First-principles data

Crystal, Symmetry, Theory, Remark, Energy of mixing from RbIO3 and KIO3 in the Pmn21 structure [meV/atom]
monoclinic ordered K0.5Rb0.5IO3, Pm, PBEsol, doubtful: the cell and its end members may not have kept one structure, 0.795